Relaxed structures from a DFT study of these cases:
- a 2-atom Mg cluster on monolayer MoSe2
- a single Mg adatom on monolayer MoSe2
- a 3-atom Mg cluster on monolayer MoSe2
- a 4-atom Mg cluster on monolayer MoSe2
- a 5-atom Mg cluster on monolayer MoSe2
- a 6-atom Mg cluster on monolayer MoSe2

They can include metastable forms and reference structures, such as a clean host or a free molecule. Learned potentials proposed many of the starting structures, and made any amorphous part.

A slab (MgMo16Se32), relaxed in r2SCAN+rVV10:
49
Lattice="13.2152 0 0 6.6076 11.4447 0 0 0 21.8" pbc="T T F"
Se 1.667 0.946 2.018
Se 4.941 0.945 2.018
Se 8.253 0.95 1.996
Se 11.57 0.949 1.996
Se 3.303 3.814 1.996
Se 6.601 3.811 1.997
Se 9.911 3.815 1.996
Se 13.223 3.811 1.997
Se 4.956 6.676 1.987
Se 8.259 6.684 1.996
Se 11.564 6.684 1.997
Se 14.867 6.676 1.986
Se 6.607 9.537 1.996
Se 13.214 9.537 1.996
Se 16.519 9.537 1.987
Se 9.912 9.554 2.018
Mo 6.605 5.724 3.649
Mo 13.218 5.724 3.649
Mo 16.519 5.729 3.645
Mo 14.873 8.581 3.645
Mo 18.165 8.58 3.646
Mo 16.519 11.442 3.648
Mo 3.304 0 3.699
Mo 1.661 2.869 3.658
Mo 4.947 2.869 3.657
Mo 8.257 2.86 3.653
Mo 11.566 2.86 3.652
Mo 9.911 5.726 3.652
Mo 8.248 8.588 3.657
Mo 11.575 8.588 3.657
Mo 6.606 11.433 3.657
Mo 13.217 11.433 3.657
Se 1.633 0.964 5.346
Se 4.975 0.965 5.346
Se 8.266 0.953 5.309
Se 11.557 0.954 5.309
Se 3.304 3.836 5.322
Se 6.611 3.821 5.309
Se 9.912 3.815 5.307
Se 13.212 3.821 5.309
Se 4.952 6.678 5.305
Se 8.256 6.671 5.309
Se 11.567 6.67 5.309
Se 14.871 6.678 5.305
Se 6.59 9.527 5.321
Se 9.911 9.515 5.346
Se 13.234 9.527 5.322
Se 16.519 9.534 5.305
Mg 3.313 0 7.454

A slab (MgMo16Se32), relaxed in r2SCAN+rVV10:
49
Lattice="13.2152 0 0 6.6076 11.4447 0 0 0 21.8" pbc="T T F"
Se 11.556 0.95 1.996
Se 1.652 0.954 1.996
Se 4.963 0.95 1.997
Se 8.26 0.953 1.996
Se 3.304 3.823 1.997
Se 6.607 3.815 1.987
Se 9.912 3.815 1.987
Se 13.215 3.823 1.996
Se 4.955 6.677 1.996
Se 8.26 6.676 1.987
Se 11.564 6.677 1.996
Se 14.867 6.693 2.018
Se 6.601 9.533 1.996
Se 9.918 9.533 1.996
Se 13.23 9.529 2.018
Se 16.504 9.529 2.018
Mo 4.958 2.862 3.649
Mo 8.259 2.867 3.646
Mo 11.56 2.863 3.648
Mo 6.613 5.719 3.646
Mo 9.906 5.719 3.646
Mo 8.259 8.58 3.648
Mo 6.616 0.008 3.657
Mo 9.902 0.006 3.657
Mo 14.867 2.864 3.653
Mo 3.315 5.726 3.657
Mo 13.204 5.726 3.657
Mo 4.957 8.572 3.657
Mo 11.561 8.572 3.657
Mo 14.867 8.584 3.698
Mo 9.914 11.443 3.653
Mo 19.82 11.443 3.652
Se 1.652 0.954 5.307
Se 4.952 0.96 5.31
Se 8.259 0.974 5.321
Se 11.566 0.96 5.309
Se 3.308 3.809 5.31
Se 6.611 3.817 5.305
Se 9.908 3.817 5.305
Se 13.211 3.809 5.309
Se 4.973 6.666 5.32
Se 8.26 6.672 5.305
Se 11.546 6.666 5.321
Se 14.867 6.652 5.345
Se 6.614 9.536 5.309
Se 9.904 9.537 5.309
Se 13.195 9.549 5.345
Se 16.539 9.549 5.345
Mg 14.866 8.583 7.464

A slab (MgMo16Se32), relaxed in PBEsol:
49
Lattice="13.0708 0 0 6.5354 11.3196 0 0 0 21.5617" pbc="T T F"
Se 1.634 0.943 1.949
Se 6.534 3.773 1.94
Se 9.804 3.773 1.941
Se 8.169 6.604 1.941
Se 4.908 0.94 1.95
Se 8.169 0.941 1.951
Se 11.43 0.94 1.95
Se 3.268 3.78 1.95
Se 13.07 3.78 1.95
Se 4.899 6.604 1.951
Se 11.439 6.604 1.951
Se 14.705 6.623 1.971
Se 6.529 9.429 1.95
Se 9.809 9.429 1.951
Se 13.088 9.423 1.971
Se 16.322 9.423 1.972
Mo 6.542 0.004 3.618
Mo 9.797 0.005 3.617
Mo 4.904 2.832 3.609
Mo 8.169 2.835 3.605
Mo 11.435 2.831 3.61
Mo 14.705 2.833 3.612
Mo 3.275 5.663 3.618
Mo 6.54 5.657 3.605
Mo 9.798 5.657 3.605
Mo 13.063 5.663 3.617
Mo 4.903 8.481 3.618
Mo 8.169 8.487 3.61
Mo 11.436 8.482 3.618
Mo 9.805 11.318 3.612
Mo 19.604 11.318 3.611
Mo 14.704 8.489 3.661
Se 1.634 0.943 5.273
Se 4.899 0.949 5.275
Se 11.44 0.949 5.275
Se 8.17 0.962 5.287
Se 3.271 3.768 5.275
Se 6.54 3.776 5.271
Se 9.799 3.776 5.271
Se 13.068 3.768 5.276
Se 4.918 6.594 5.287
Se 8.169 6.598 5.271
Se 11.421 6.594 5.286
Se 14.704 6.577 5.31
Se 6.542 9.433 5.276
Se 9.797 9.433 5.276
Se 13.048 9.446 5.31
Se 16.361 9.446 5.31
Mg 14.705 8.49 7.493

A slab (MgMo16Se32), relaxed in rev-vdW-DF2:
49
Lattice="13.2148 0 0 6.6074 11.4444 0 0 0 21.7994" pbc="T T F"
Se 4.961 0.949 1.98
Se 11.557 0.948 1.981
Se 1.651 0.953 1.982
Se 8.259 0.952 1.983
Se 3.302 3.822 1.98
Se 6.608 3.815 1.971
Se 9.91 3.815 1.971
Se 13.216 3.822 1.98
Se 4.954 6.676 1.982
Se 8.259 6.675 1.971
Se 11.564 6.676 1.982
Se 14.866 6.689 2
Se 6.6 9.535 1.981
Se 9.918 9.535 1.98
Se 13.226 9.53 2
Se 16.507 9.531 2.001
Mo 4.958 2.863 3.647
Mo 8.259 2.867 3.646
Mo 11.561 2.862 3.647
Mo 6.613 5.72 3.646
Mo 9.906 5.719 3.646
Mo 8.259 8.581 3.647
Mo 6.613 0.005 3.658
Mo 9.906 0.007 3.659
Mo 14.867 2.864 3.652
Mo 3.311 5.725 3.658
Mo 13.207 5.724 3.658
Mo 4.959 8.575 3.659
Mo 11.561 8.575 3.659
Mo 14.866 8.583 3.696
Mo 9.914 11.443 3.652
Mo 19.82 11.443 3.653
Se 1.652 0.954 5.323
Se 4.952 0.96 5.326
Se 8.259 0.972 5.337
Se 11.567 0.961 5.327
Se 3.308 3.809 5.326
Se 6.609 3.816 5.32
Se 9.91 3.815 5.321
Se 13.21 3.808 5.327
Se 4.972 6.667 5.337
Se 8.259 6.674 5.321
Se 11.546 6.666 5.336
Se 6.616 9.537 5.327
Se 9.903 9.537 5.327
Se 14.866 6.656 5.354
Se 13.197 9.547 5.355
Se 16.537 9.548 5.354
Mg 14.868 8.584 7.641

A slab (Mg2Mo16Se32), relaxed in r2SCAN+rVV10:
50
Lattice="13.2152 0 0 6.6076 11.4447 0 0 0 21.8" pbc="T T F"
Se 11.563 0.947 1.999
Se 1.644 0.958 2.022
Se 4.958 0.958 1.99
Se 8.267 0.951 1.992
Se 3.293 3.814 2.004
Se 6.601 3.814 2.001
Se 9.92 3.812 1.997
Se 13.22 3.82 1.998
Se 4.945 6.68 2.009
Se 8.256 6.681 1.999
Se 11.569 6.675 1.991
Se 14.872 6.671 1.996
Se 6.604 9.547 2.004
Se 9.909 9.536 1.988
Se 13.216 9.536 1.986
Se 16.527 9.537 1.996
Mo 11.583 2.85 3.641
Mo 9.914 5.73 3.65
Mo 11.564 8.584 3.644
Mo 14.865 8.586 3.644
Mo 9.94 11.427 3.647
Mo 13.22 11.442 3.644
Mo 4.948 2.854 3.657
Mo 8.258 2.855 3.65
Mo 14.857 2.89 3.668
Mo 6.604 5.724 3.658
Mo 13.219 5.732 3.656
Mo 16.508 5.719 3.665
Mo 8.265 8.589 3.655
Mo 18.167 8.591 3.663
Mo 16.516 11.437 3.657
Mo 19.794 11.437 3.669
Se 1.688 0.932 5.333
Se 4.974 0.943 5.311
Se 8.253 0.952 5.306
Se 11.54 0.952 5.342
Se 3.301 3.814 5.342
Se 6.61 3.812 5.309
Se 9.916 3.814 5.293
Se 13.205 3.839 5.337
Se 4.954 6.676 5.315
Se 8.262 6.673 5.311
Se 11.561 6.685 5.307
Se 14.861 6.695 5.317
Se 6.608 9.535 5.339
Se 9.926 9.526 5.312
Se 13.218 9.535 5.301
Se 16.503 9.533 5.317
Mg 13.184 0.135 7.508
Mg 14.729 2.823 7.513

A slab (Mg2Mo16Se32), relaxed in r2SCAN+rVV10:
50
Lattice="13.2152 0 0 6.6076 11.4447 0 0 0 21.8" pbc="T T F"
Se 1.657 0.959 1.998
Se 4.964 0.959 2.011
Se 8.254 0.951 1.997
Se 11.558 0.95 1.989
Se 3.307 3.826 2.003
Se 6.602 3.811 1.998
Se 9.909 3.813 1.981
Se 13.219 3.811 1.989
Se 4.958 6.668 1.995
Se 8.254 6.673 1.989
Se 11.561 6.681 1.989
Se 14.878 6.682 2.02
Se 6.598 9.532 1.996
Se 9.919 9.539 1.999
Se 13.226 9.534 2.003
Se 16.513 9.543 1.995
Mo 13.212 0.005 3.648
Mo 8.265 2.864 3.647
Mo 11.558 2.859 3.642
Mo 9.907 5.719 3.642
Mo 13.189 5.707 3.643
Mo 8.263 8.578 3.648
Mo 18.147 8.57 3.638
Mo 3.307 0.002 3.659
Mo 9.906 0.01 3.655
Mo 4.958 2.871 3.665
Mo 14.864 2.868 3.656
Mo 3.335 5.717 3.668
Mo 6.613 5.713 3.655
Mo 11.568 8.577 3.656
Mo 14.878 8.613 3.668
Mo 13.226 11.442 3.665
Se 1.649 0.951 5.312
Se 4.957 0.954 5.318
Se 8.265 0.969 5.322
Se 11.566 0.961 5.306
Se 3.304 3.818 5.346
Se 6.624 3.812 5.322
Se 9.912 3.815 5.304
Se 13.198 3.804 5.311
Se 4.981 6.67 5.346
Se 8.267 6.675 5.306
Se 11.545 6.667 5.311
Se 14.83 6.654 5.334
Se 6.602 9.534 5.29
Se 9.908 9.536 5.312
Se 13.217 9.536 5.346
Se 16.527 9.562 5.345
Mg 16.555 5.864 7.498
Mg 15.008 8.543 7.498

A slab (Mg2Mo16Se32), relaxed in r2SCAN+rVV10:
50
Lattice="13.2152 0 0 6.6076 11.4447 0 0 0 21.8" pbc="T T F"
Se 1.652 0.961 1.996
Se 4.956 0.961 1.996
Se 8.26 0.954 1.989
Se 11.563 0.954 1.989
Se 3.304 3.831 2.018
Se 6.61 3.814 1.995
Se 9.911 3.813 1.988
Se 13.212 3.814 1.995
Se 4.944 6.672 2.007
Se 8.252 6.671 1.997
Se 11.57 6.671 1.997
Se 14.879 6.672 2.007
Se 6.599 9.534 1.999
Se 9.911 9.537 1.995
Se 13.224 9.533 1.999
Se 16.519 9.536 1.999
Mo 9.912 0.007 3.648
Mo 8.265 2.859 3.649
Mo 11.558 2.859 3.649
Mo 9.912 5.718 3.648
Mo 3.304 0.001 3.653
Mo 6.61 0.003 3.65
Mo 13.213 0.003 3.651
Mo 4.974 2.864 3.657
Mo 14.848 2.864 3.657
Mo 6.604 5.709 3.652
Mo 13.219 5.708 3.652
Mo 16.519 5.739 3.683
Mo 8.258 8.583 3.653
Mo 11.565 8.583 3.653
Mo 14.878 8.587 3.66
Mo 18.16 8.587 3.66
Se 1.649 0.949 5.309
Se 4.959 0.948 5.308
Se 8.263 0.956 5.308
Se 11.56 0.956 5.308
Se 3.303 3.795 5.339
Se 6.624 3.805 5.324
Se 9.911 3.812 5.307
Se 13.198 3.805 5.324
Se 8.264 6.674 5.306
Se 11.559 6.674 5.306
Se 6.612 9.543 5.31
Se 9.911 9.536 5.31
Se 13.211 9.543 5.31
Se 16.519 9.557 5.327
Se 4.97 6.686 5.35
Se 14.852 6.685 5.35
Mg 16.519 5.725 7.353
Mg 3.292 3.697 9.706

A slab (Mg2Mo16Se32), relaxed in r2SCAN+rVV10:
50
Lattice="13.2152 0 0 6.6076 11.4447 0 0 0 21.8" pbc="T T F"
Se 4.965 0.947 2.011
Se 8.249 0.948 2.011
Se 1.659 0.952 1.998
Se 11.558 0.951 1.998
Se 3.309 3.811 2
Se 6.608 3.817 1.992
Se 9.906 3.812 1.998
Se 13.216 3.814 1.996
Se 4.955 6.676 1.99
Se 8.262 6.676 1.989
Se 11.562 6.683 1.998
Se 14.868 6.685 2
Se 6.608 9.538 1.989
Se 9.907 9.535 1.992
Se 13.216 9.548 2.011
Se 16.52 9.535 1.993
Mo 6.608 5.728 3.646
Mo 4.96 8.581 3.647
Mo 8.254 8.58 3.648
Mo 6.608 0 3.68
Mo 1.653 2.861 3.657
Mo 4.97 2.873 3.656
Mo 8.245 2.874 3.656
Mo 11.563 2.861 3.655
Mo 3.306 5.723 3.652
Mo 9.91 5.724 3.652
Mo 13.215 5.723 3.654
Mo 11.545 8.59 3.655
Mo 14.885 8.59 3.658
Mo 6.608 11.443 3.651
Mo 9.907 11.426 3.656
Mo 16.523 11.427 3.655
Se 1.647 0.951 5.309
Se 4.936 0.964 5.344
Se 8.278 0.964 5.344
Se 11.568 0.953 5.309
Se 3.304 3.819 5.309
Se 6.607 3.838 5.325
Se 9.913 3.819 5.309
Se 13.214 3.816 5.313
Se 4.961 6.679 5.306
Se 8.255 6.678 5.307
Se 11.561 6.673 5.309
Se 14.869 6.672 5.309
Se 6.607 9.534 5.307
Se 9.892 9.525 5.325
Se 13.213 9.516 5.345
Se 16.54 9.527 5.325
Mg 6.608 -0.001 7.3
Mg 6.567 0.041 10.367

A slab (Mg2Mo16Se32), relaxed in PBEsol:
50
Lattice="13.0708 0 0 6.5354 11.3196 0 0 0 21.5617" pbc="T T F"
Se 11.431 0.939 1.942
Se 9.8 3.772 1.934
Se 13.076 3.771 1.944
Se 8.162 6.6 1.942
Se 11.437 6.609 1.945
Se 6.526 9.428 1.948
Se 1.639 0.95 1.951
Se 4.911 0.949 1.964
Se 8.164 0.939 1.951
Se 3.27 3.787 1.956
Se 6.529 3.771 1.951
Se 4.899 6.594 1.952
Se 14.716 6.61 1.976
Se 9.811 9.434 1.951
Se 13.084 9.428 1.956
Se 16.33 9.435 1.952
Mo 3.27 0.001 3.616
Mo 9.798 0.005 3.615
Mo 13.068 0.005 3.606
Mo 4.902 2.841 3.624
Mo 8.174 2.833 3.605
Mo 11.431 2.829 3.601
Mo 14.705 2.838 3.615
Mo 13.051 5.648 3.607
Mo 3.293 5.655 3.634
Mo 6.538 5.653 3.615
Mo 9.799 5.655 3.601
Mo 8.172 8.485 3.606
Mo 11.444 8.486 3.615
Mo 14.713 8.514 3.634
Mo 17.952 8.478 3.6
Mo 13.081 11.315 3.624
Se 1.631 0.94 5.276
Se 4.902 0.944 5.281
Se 8.175 0.957 5.287
Se 11.44 0.95 5.27
Se 3.267 3.774 5.312
Se 6.551 3.771 5.287
Se 9.803 3.773 5.27
Se 13.055 3.762 5.277
Se 4.925 6.6 5.311
Se 8.177 6.603 5.27
Se 11.42 6.595 5.277
Se 14.669 6.583 5.306
Se 6.533 9.431 5.256
Se 9.799 9.432 5.276
Se 13.071 9.432 5.312
Se 16.347 9.455 5.312
Mg 16.384 5.782 7.514
Mg 14.833 8.468 7.514

A slab (Mg2Mo16Se32), relaxed in rev-vdW-DF2:
50
Lattice="13.2148 0 0 6.6074 11.4444 0 0 0 21.7994" pbc="T T F"
Se 1.655 0.958 1.982
Se 4.962 0.957 1.991
Se 8.256 0.951 1.981
Se 11.558 0.952 1.976
Se 3.305 3.825 1.986
Se 6.603 3.813 1.982
Se 9.91 3.814 1.97
Se 13.217 3.814 1.978
Se 4.955 6.668 1.982
Se 8.255 6.673 1.976
Se 11.563 6.678 1.977
Se 14.877 6.682 2.004
Se 6.601 9.534 1.979
Se 9.916 9.538 1.982
Se 13.224 9.533 1.986
Se 16.512 9.54 1.982
Mo 13.213 0.004 3.649
Mo 8.264 2.864 3.646
Mo 11.558 2.86 3.646
Mo 9.908 5.719 3.646
Mo 8.261 8.579 3.649
Mo 18.155 8.574 3.64
Mo 3.305 0.001 3.656
Mo 9.907 0.007 3.656
Mo 4.958 2.869 3.661
Mo 14.865 2.866 3.654
Mo 3.326 5.717 3.67
Mo 6.61 5.715 3.656
Mo 13.197 5.712 3.651
Mo 11.566 8.579 3.654
Mo 14.873 8.605 3.67
Mo 13.223 11.442 3.661
Se 1.65 0.951 5.327
Se 4.956 0.954 5.33
Se 8.264 0.966 5.335
Se 11.566 0.959 5.323
Se 6.62 3.812 5.335
Se 9.911 3.814 5.322
Se 13.202 3.805 5.328
Se 8.265 6.676 5.323
Se 11.549 6.67 5.329
Se 6.604 9.535 5.31
Se 9.908 9.537 5.327
Se 3.303 3.813 5.35
Se 4.974 6.674 5.354
Se 14.842 6.662 5.353
Se 13.213 9.538 5.35
Se 16.526 9.554 5.353
Mg 16.58 5.836 7.687
Mg 14.996 8.58 7.687

A slab (Mg2Mo16Se32), relaxed in PBEsol:
50
Lattice="13.0708 0 0 6.5354 11.3196 0 0 0 21.5617" pbc="T T F"
Se 1.637 0.941 1.944
Se 11.434 0.943 1.936
Se 6.534 3.765 1.95
Se 9.797 3.771 1.944
Se 13.07 3.78 1.945
Se 8.162 6.599 1.949
Se 6.529 9.428 1.944
Se 8.163 0.942 1.951
Se 4.906 0.955 1.955
Se 3.278 3.78 1.975
Se 4.892 6.605 1.954
Se 11.444 6.604 1.951
Se 14.716 6.598 1.958
Se 9.809 9.438 1.95
Se 13.08 9.437 1.964
Se 16.333 9.428 1.952
Mo 3.268 0.007 3.613
Mo 6.537 0.009 3.624
Mo 9.807 0.003 3.605
Mo 4.926 2.824 3.63
Mo 8.172 2.823 3.616
Mo 11.433 2.826 3.603
Mo 14.684 2.818 3.607
Mo 6.519 5.649 3.6
Mo 9.806 5.656 3.608
Mo 13.075 5.656 3.617
Mo 16.345 5.682 3.635
Mo 8.168 8.495 3.606
Mo 11.439 8.491 3.617
Mo 14.714 8.486 3.625
Mo 17.967 8.496 3.617
Mo 19.601 11.318 3.602
Se 1.62 0.932 5.276
Se 4.901 0.944 5.306
Se 8.184 0.942 5.286
Se 11.437 0.943 5.27
Se 3.236 3.752 5.302
Se 6.555 3.77 5.306
Se 9.81 3.773 5.272
Se 13.055 3.765 5.278
Se 4.912 6.623 5.309
Se 8.167 6.603 5.257
Se 11.432 6.603 5.279
Se 14.703 6.603 5.31
Se 6.539 9.44 5.271
Se 9.801 9.432 5.277
Se 13.071 9.433 5.282
Se 16.344 9.448 5.288
Mg 3.384 5.635 7.529
Mg 4.959 2.975 7.584

A slab (Mg2Mo16Se32), relaxed in rev-vdW-DF2:
50
Lattice="13.2148 0 0 6.6074 11.4444 0 0 0 21.7994" pbc="T T F"
Se 1.651 0.962 1.985
Se 4.953 0.954 1.977
Se 8.26 0.955 1.97
Se 11.567 0.953 1.98
Se 3.295 3.82 2.003
Se 6.608 3.818 1.978
Se 9.914 3.813 1.977
Se 13.215 3.809 1.98
Se 4.948 6.672 1.988
Se 8.254 6.676 1.984
Se 11.568 6.673 1.98
Se 14.874 6.678 1.983
Se 6.601 9.538 1.991
Se 9.908 9.54 1.982
Se 13.22 9.533 1.977
Se 16.523 9.533 1.981
Mo 6.612 -0.001 3.645
Mo 9.907 0.003 3.645
Mo 8.262 2.858 3.647
Mo 13.229 5.712 3.64
Mo 11.565 8.588 3.65
Mo 3.306 0.004 3.654
Mo 13.212 0.007 3.66
Mo 4.973 2.852 3.65
Mo 11.56 2.855 3.655
Mo 14.843 2.857 3.667
Mo 6.604 5.717 3.657
Mo 9.909 5.718 3.651
Mo 16.513 5.742 3.671
Mo 8.258 8.584 3.659
Mo 14.872 8.59 3.657
Mo 18.163 8.581 3.662
Se 4.968 0.945 5.327
Se 1.65 0.952 5.347
Se 8.261 0.952 5.322
Se 11.551 0.951 5.333
Se 3.327 3.8 5.349
Se 6.621 3.808 5.33
Se 9.907 3.814 5.324
Se 13.198 3.811 5.35
Se 8.262 6.676 5.329
Se 11.566 6.674 5.311
Se 6.607 9.539 5.331
Se 9.913 9.536 5.328
Se 13.213 9.543 5.323
Se 16.515 9.552 5.335
Se 4.957 6.676 5.353
Se 14.86 6.692 5.353
Mg 16.383 5.7 7.657
Mg 14.745 2.976 7.767

A slab (Mg3Mo16Se32), relaxed in r2SCAN+rVV10:
51
Lattice="13.2152 0 0 6.6076 11.4447 0 0 0 21.8" pbc="T T F"
Se 1.66 0.949 2.008
Se 11.556 0.949 2.007
Se 4.952 0.955 1.989
Se 8.264 0.955 1.989
Se 3.305 3.816 1.996
Se 6.607 3.812 1.988
Se 9.909 3.816 1.996
Se 13.215 3.824 2.008
Se 4.953 6.678 1.988
Se 8.262 6.678 1.988
Se 11.565 6.672 1.989
Se 14.866 6.672 1.989
Se 6.607 9.535 1.996
Se 9.908 9.541 1.989
Se 13.215 9.537 2.022
Se 16.522 9.54 1.989
Mo 6.607 0.043 3.647
Mo 6.607 5.722 3.641
Mo 11.525 8.562 3.646
Mo 14.904 8.562 3.647
Mo 1.658 2.864 3.658
Mo 4.961 2.864 3.65
Mo 8.254 2.865 3.65
Mo 11.557 2.864 3.658
Mo 3.309 5.725 3.65
Mo 9.906 5.725 3.65
Mo 13.215 5.745 3.657
Mo 4.956 8.577 3.65
Mo 8.259 8.578 3.65
Mo 6.607 11.438 3.658
Mo 9.931 11.434 3.657
Mo 16.5 11.434 3.657
Se 1.655 0.952 5.311
Se 4.964 0.968 5.335
Se 8.251 0.968 5.335
Se 11.561 0.952 5.311
Se 3.309 3.818 5.31
Se 6.608 3.828 5.311
Se 9.906 3.818 5.31
Se 13.215 3.818 5.311
Se 4.967 6.67 5.311
Se 8.248 6.67 5.311
Se 11.547 6.676 5.334
Se 14.883 6.676 5.335
Se 6.608 9.531 5.31
Se 9.903 9.523 5.335
Se 16.527 9.523 5.335
Se 13.215 9.537 5.368
Mg 11.666 8.643 7.52
Mg 14.764 8.643 7.521
Mg 13.216 11.326 7.521

A slab (Mg3Mo16Se32), relaxed in r2SCAN+rVV10:
51
Lattice="13.2152 0 0 6.6076 11.4447 0 0 0 21.8" pbc="T T F"
Se 1.653 0.938 1.954
Se 4.961 0.966 1.988
Se 8.258 0.973 1.996
Se 11.556 0.964 1.986
Se 3.313 3.825 1.994
Se 6.615 3.82 1.996
Se 9.904 3.82 1.996
Se 13.206 3.823 1.995
Se 4.963 6.665 2.02
Se 8.258 6.657 2.025
Se 11.557 6.663 2.018
Se 14.869 6.667 2.011
Se 6.61 9.531 1.987
Se 9.911 9.53 1.986
Se 13.218 9.538 1.992
Se 16.516 9.537 1.992
Mo 0.006 0.004 3.633
Mo 3.296 0.003 3.634
Mo 6.608 0.004 3.647
Mo 9.909 0.004 3.646
Mo 1.654 2.827 3.603
Mo 11.542 2.868 3.65
Mo 11.561 8.597 3.645
Mo 18.174 8.6 3.647
Mo 4.977 2.872 3.65
Mo 8.259 2.874 3.66
Mo 6.605 5.691 3.685
Mo 9.913 5.693 3.684
Mo 13.222 5.721 3.681
Mo 16.513 5.72 3.682
Mo 8.261 8.589 3.654
Mo 14.867 8.59 3.654
Se 1.652 0.946 5.293
Se 8.259 0.95 5.31
Se 4.951 0.953 5.296
Se 11.567 0.951 5.298
Se 3.271 3.786 5.325
Se 13.246 3.783 5.319
Se 4.959 6.694 5.332
Se 8.259 6.679 5.334
Se 11.559 6.69 5.331
Se 14.868 6.687 5.344
Se 6.612 9.555 5.304
Se 9.91 9.553 5.304
Se 13.214 9.554 5.31
Se 16.519 9.554 5.311
Se 6.589 3.809 5.368
Se 9.931 3.81 5.366
Mg 4.756 4.926 7.544
Mg 11.856 4.929 7.551
Mg 14.916 5.093 7.763

A slab (Mg3Mo16Se32), relaxed in r2SCAN+rVV10:
51
Lattice="13.2152 0 0 6.6076 11.4447 0 0 0 21.8" pbc="T T F"
Se 1.659 0.949 1.993
Se 11.555 0.949 1.993
Se 4.966 0.951 1.991
Se 8.249 0.951 1.99
Se 3.303 3.824 1.983
Se 6.608 3.818 1.976
Se 9.912 3.823 1.983
Se 13.215 3.829 1.991
Se 4.959 6.676 1.984
Se 8.256 6.676 1.983
Se 11.565 6.697 2.018
Se 14.866 6.697 2.017
Se 6.608 9.53 1.997
Se 9.933 9.525 2.021
Se 13.215 9.522 1.987
Se 16.498 9.524 2.022
Mo 1.653 2.865 3.645
Mo 4.958 2.871 3.637
Mo 8.257 2.872 3.637
Mo 11.562 2.865 3.645
Mo 3.328 5.724 3.646
Mo 6.607 5.718 3.641
Mo 9.886 5.723 3.646
Mo 13.215 11.43 3.644
Mo 0 0 3.651
Mo 3.319 0.013 3.653
Mo 9.896 0.013 3.653
Mo 13.215 5.724 3.66
Mo 4.965 8.56 3.654
Mo 8.251 8.56 3.654
Mo 11.604 8.595 3.688
Mo 14.826 8.594 3.687
Se 1.653 0.961 5.305
Se 4.962 0.976 5.312
Se 8.253 0.976 5.313
Se 11.562 0.961 5.304
Se 3.31 3.811 5.302
Se 6.607 3.815 5.297
Se 9.905 3.811 5.302
Se 13.215 3.8 5.304
Se 11.55 6.645 5.347
Se 14.88 6.645 5.348
Se 4.972 6.659 5.319
Se 8.243 6.659 5.319
Se 6.608 9.538 5.307
Se 9.892 9.547 5.326
Se 16.538 9.546 5.326
Se 13.216 9.551 5.433
Mg 11.444 8.491 7.365
Mg 14.987 8.491 7.366
Mg 13.214 8.14 9.763

A slab (Mg3Mo16Se32), relaxed in PBEsol:
51
Lattice="13.0708 0 0 6.5354 11.3196 0 0 0 21.5617" pbc="T T F"
Se 4.899 0.941 1.944
Se 8.172 0.941 1.944
Se 6.535 3.768 1.943
Se 4.897 6.606 1.943
Se 8.174 6.605 1.943
Se 11.44 6.602 1.944
Se 14.701 6.602 1.944
Se 9.804 9.436 1.944
Se 16.338 9.436 1.944
Se 1.642 0.939 1.961
Se 11.429 0.939 1.961
Se 3.27 3.775 1.95
Se 9.801 3.774 1.95
Se 13.071 3.783 1.961
Se 6.535 9.43 1.95
Se 13.07 9.433 1.976
Mo 6.535 0.039 3.612
Mo 1.639 2.833 3.617
Mo 4.906 2.831 3.61
Mo 8.165 2.831 3.61
Mo 11.431 2.833 3.617
Mo 3.271 5.663 3.61
Mo 6.535 5.66 3.6
Mo 9.8 5.663 3.611
Mo 13.071 5.68 3.618
Mo 4.9 8.485 3.61
Mo 8.171 8.485 3.611
Mo 11.403 8.47 3.613
Mo 14.739 8.47 3.612
Mo 6.535 11.313 3.617
Mo 9.821 11.309 3.617
Mo 16.321 11.309 3.617
Se 1.636 0.942 5.276
Se 11.435 0.942 5.276
Se 4.91 0.955 5.302
Se 8.161 0.955 5.302
Se 3.274 3.777 5.275
Se 6.535 3.785 5.276
Se 9.797 3.776 5.276
Se 13.071 3.775 5.276
Se 4.912 6.597 5.276
Se 8.159 6.597 5.277
Se 11.423 6.604 5.302
Se 14.719 6.604 5.302
Se 6.535 9.426 5.275
Se 9.797 9.42 5.302
Se 13.071 9.433 5.314
Se 16.344 9.42 5.302
Mg 11.526 8.541 7.556
Mg 14.616 8.541 7.556
Mg 13.07 11.217 7.556

A slab (Mg3Mo16Se32), relaxed in rev-vdW-DF2:
51
Lattice="13.2148 0 0 6.6074 11.4444 0 0 0 21.7994" pbc="T T F"
Se 1.658 0.95 1.989
Se 4.955 0.952 1.976
Se 8.26 0.952 1.976
Se 11.557 0.95 1.989
Se 3.305 3.816 1.981
Se 6.607 3.811 1.974
Se 9.91 3.816 1.981
Se 13.215 3.822 1.989
Se 4.952 6.678 1.974
Se 8.263 6.678 1.974
Se 11.565 6.676 1.976
Se 14.865 6.676 1.976
Se 6.607 9.535 1.981
Se 9.912 9.538 1.976
Se 13.215 9.537 2.007
Se 16.518 9.538 1.976
Mo 6.607 5.722 3.641
Mo 6.607 0.033 3.655
Mo 1.657 2.864 3.657
Mo 4.96 2.863 3.651
Mo 8.255 2.863 3.651
Mo 11.558 2.864 3.657
Mo 3.308 5.725 3.651
Mo 9.907 5.725 3.651
Mo 13.215 5.739 3.654
Mo 4.955 8.579 3.651
Mo 8.259 8.578 3.651
Mo 11.534 8.567 3.655
Mo 14.896 8.567 3.655
Mo 6.607 11.439 3.657
Mo 9.926 11.436 3.654
Mo 16.504 11.436 3.654
Se 1.654 0.953 5.326
Se 4.96 0.966 5.346
Se 8.255 0.966 5.346
Se 11.561 0.952 5.326
Se 3.308 3.818 5.326
Se 6.607 3.826 5.326
Se 9.907 3.817 5.326
Se 13.215 3.817 5.326
Se 4.966 6.67 5.326
Se 8.249 6.67 5.326
Se 11.551 6.674 5.346
Se 14.879 6.674 5.346
Se 6.607 9.532 5.326
Se 9.903 9.527 5.346
Se 16.527 9.527 5.346
Se 13.215 9.537 5.373
Mg 11.636 8.626 7.683
Mg 14.793 8.626 7.683
Mg 13.215 11.359 7.684
